Calculated properties

pyrite iridium dioxide, Se substitutional on Ir (Se_Ir), 25% Se doping | r²SCAN+rVV10 | electronic density of states near the Fermi level (within about 0.4 eV): 0.515 states/eV per atom
SmRh₂Si₂ (samarium rhodium silicide) [Fmmm, no. 69] | PBEsol+SOC | electronic density of states near the Fermi level (within about 0.4 eV): 1.623 states/eV per atom
YZr4O9 [P1], S substituting for O (site 4 of 9), 11.1% S | optB86b-vdW | electronic density of states near the Fermi level (within about 0.4 eV): 0.270 states/eV per atom
FeIr3 [Pm-3m] | DFT-r2SCAN | electronic density of states near the Fermi level (within about 0.4 eV): 0.869 states/eV per atom | spin polarisation of the electronic states near the Fermi level: 21.93 % | largest single-site spin moment (m_max): 3.245 μB
intermetallic NiAu₃ [P4/mmm, no. 123] | OFR2 | electronic density of states near the Fermi level (within about 0.4 eV): 0.926 states/eV per atom
LiZn3Sc8Ni4 [I4/mmm] | GAM | electronic density of states near the Fermi level (within about 0.4 eV): 0.853 states/eV per atom | formation energy referenced to the P4/mmm phases of LiSc₂Ni and ZnSc₂Ni: -0.777 meV per atom
W2FeB2 [P4/mbm] | DFT-PBEsol | electronic density of states near the Fermi level (within about 0.4 eV): 0.519 states/eV per atom | spin polarisation of the electronic states near the Fermi level: -35.47 % | largest single-site spin moment (m_max): 1.530 μB
intermetallic MgTiTa [P4/nmm, no. 129], W substitutional on Ta (W_Ta), 1 of 8 replaced | r²SCAN+SOC | electronic density of states near the Fermi level (within about 0.4 eV): 0.891 states/eV per atom
LiSr₄Fe₃O₁₂ (lithium strontium iron oxide) [Im-3m, no. 229], neutral vacant O site (Va_O) (next to 2 Fe), simulation box of 40 atoms | DFT-r2SCAN | electronic density of states near the Fermi level (within about 0.4 eV): 0.213 states/eV per atom | spin polarisation of the electronic states near the Fermi level: -0.07 % | largest single-site spin moment (m_max): 2.739 μB
AuCu2NiSn2 [C2/m] | DFT-PBEsol | electronic density of states near the Fermi level (within about 0.4 eV): 0.351 states/eV per atom | polycrystalline shear modulus in the Voigt-Reuss-Hill approximation: 43.70 GPa | E_VRH: 117.5 GPa | ν (Hill average): 0.344 | speed of sound (longitudinal, polycrystalline): 4.142 km/s | transverse wave speed c_T in a polycrystalline solid: 2.019 km/s
intermetallic Ag₉Ga₂Sn [P4/mmm, no. 123] | LAK (remark: doubtful) | electronic density of states near the Fermi level (within about 0.4 eV): 0.328 states/eV per atom
Ca₄PtBiO (calcium platinum bismuth oxide) [I4mm, no. 107], neutral vacant Bi site (Va_Bi), simulation box of 35 atoms | DFT-PBEsol | electronic density of states near the Fermi level (within about 0.4 eV): 0.374 states/eV per atom
intermetallic Sc₃HfPd₄ [R-3m, no. 166], Zr substitutional on Hf (Zr_Hf), 1 of 4 replaced | rev-vdW-DF2 | electronic density of states near the Fermi level (within about 0.4 eV): 0.801 states/eV per atom
intermetallic TaW₅Mo₆ [Immm, no. 71], neutral Mo-on-W antisite defect (Mo_W) (site 2 of 3), simulation box of 24 atoms | OFR2 | electronic density of states near the Fermi level (within about 0.4 eV): 0.492 states/eV per atom
intermetallic Mg₅Ag₆Al [C2/m, no. 12], Ga substitutional on Mg (Ga_Mg) (site 3 of 3), 1 of 10 replaced | DFT-PBEsol | electronic density of states near the Fermi level (within about 0.4 eV): 0.265 states/eV per atom
intermetallic TaMo₃ [P4/mmm, no. 123] | DFT-r2SCAN | electronic density of states near the Fermi level (within about 0.4 eV): 0.503 states/eV per atom